Calculations on CrTh2N3 (Immm) with r²SCAN yield a largest site-resolved magnetic moment of 2.22 μ_B, a magnetisation μ0M of 0.00 T, an absolute value of the spin polarization at EF of 0.0 % and an E(lowest non-FM order) − E(FM) of -269 meV per magnetic atom. With PBE, we obtain for monoclinic GaHfTaO₆ (Cc) a magnetization M of 0.0 Bohr magnetons per atom. Calculations on monoclinic Na₂TeI₆ (C2/m) with r2SCAN+rVV10 yield a mass per unit volume of 4.46 g/cc and an E_coh per atom of 2.23 eV/atom. Calculations on tetragonal Rb₂MgSiS₄ (I-42m) with r2SCAN+rVV10 yield a cell volume per atom of 25 Å3/atom.